Calculated properties

With HSE06+D3(BJ), we obtain for a sheet of Mo5S6Se4 (Cm) (1 layer) an ionization energy of 6.07 eV. With r2SCAN, we obtain for a neutral Ta-on-W antisite in Zr2TaWC4 (P2/m) (32-atom cell, from the pure elements) a formation enthalpy of -1.69 eV. Calculations on the (100) surface of LaNiAs2 (P4/nmm) (5.9 Å film) with HSE12 yield a DOS near E_F (about ±0.2 eV) of 0.412 states/eV per atom. Calculations on Sc2RuPd (P4/mmm) with PBEsol yield a lowest zone-centre optic mode frequency (negative when imaginary) of 130.5 cm^-1. Calculations on a (11-20)-oriented surface of Hf2CSi (P63/mmc, no. 194) (6.5 Å film) with LDA yield a WF of 3.00 eV. With PBEsol+DMFT, we obtain for a (110)-oriented surface of Mn2FeAl3 (P4/mmm, no. 123) (8.0 Å film) a long-time d-shell moment in the paramagnet (maximum over sites) of 2.840 μ_B and a maximum short-time (τ = 0) d-shell moment of 3.140 μ_B. Calculations on a neutral vacant barium site (VBa) in BaMgO2 (P3121, no. 152) (36-atom cell, from the pure elements) with r2SCAN yield a formation enthalpy of 8.48 eV. With rev-vdW-DF2, we obtain for SrPtZn (P4/nmm, no. 129) a DOS near E_F (about ±0.2 eV) of 0.337 states/eV per atom. With PBEsol+DMFT, we obtain for a substitutional scandium impurity at the niobium site (ScNb) (14-fold site) in Nb4W2Mo3 (P-3m1, no. 164) (1 in 16) a long-time d-shell moment in the paramagnet (maximum over sites) of 0.075 μ_B and a maximum short-time (τ = 0) d-shell moment of 1.756 μ_B. Calculations on a substitutional zirconium impurity at the scandium site (ZrSc) in Cs2ScCl5 (P4/mmm, no. 123) (1 in 4) with PBEsol yield a substitutional energy of 1.93 eV. With HSEsol, we obtain for Sr4Mg3 (P6/mmm, no. 191) a DOS near E_F (about ±0.4 eV) of 0.897 states/eV per atom. With r2SCAN, we obtain for a (11-20)-oriented surface of BaRh2In (R-3m, no. 166) (11.5 Å film) a DOS near E_F (about ±0.2 eV) of 0.585 states/eV per atom. Calculations on MgAgSn (F-43m, no. 216) with r2SCAN-L yield a DOS near E_F (about ±0.2 eV) of 0.365 states/eV per atom and a mean Fermi speed of 9.674 10⁵ m/s. With r2SCAN, we obtain for neutral niobium on the tantalum site (NbTa) in TaNb4Si3 (C2/c, no. 15) (32-atom cell, from the pure elements) a formation enthalpy of -0.10 eV. Calculations on a (010) film of Li2TlCl3 (about 8 Å thick (on the ordered crystal's own axes)) with r2SCAN yield an ionization energy of 6.49 eV. Calculations on a (001)-oriented surface of Ag2Te2Se (C2/m, no. 12) (17.1 Å film) with HSE06 yield a DOS near E_F (about ±0.2 eV) of 0.564 states/eV per atom. With SOGGA11, we obtain for Ba2Zn3GaSn4 (P-4m2, no. 115) a DOS near E_F (about ±0.4 eV) of 0.309 states/eV per atom. Calculations on a (111)-oriented surface of cubic Rb2PdI6 (6.4 Å film) with r2SCAN yield a surface energy per unit area of 0.08 J/m^2. With MACE-MPA-0 (machine-learned potential), we obtain for Mg8Ag2In (Imm2, no. 44) (remark: without LO-TO splitting) a highest phonon wavenumber at q = 0 (without LO–TO splitting) of 250 cm^-1. With LDA, we obtain for a (010)-oriented surface of ordered In0.5Ga0.5S (C2/c, no. 15) (11.9 Å film) (remark: doubtful: it includes the strain energy of another functional's geometry) a surface energy per unit area of 0.33 J/m^2. Calculations on the (001) surface of LaBiO4 (C2/c) (6.2 Å film) with r2SCAN yield an electron affinity (EA) of 4.44 eV. With r2SCAN, we obtain for a (110)-oriented surface of Ta2VW3 (P4/mmm, no. 123) (6.7 Å film) a DOS near E_F (about ±0.2 eV) of 0.995 states/eV per atom. Calculations on a sheet of Mg2VI6 (C2/m) (2 layers) with HSE06+D3(BJ) yield an electron affinity (EA) of 2.55 eV. With BEEF-vdW, we obtain for a (001)-oriented surface of ScGe2 (Cmcm, no. 63) (3.8 Å film) a WF of 4.00 eV.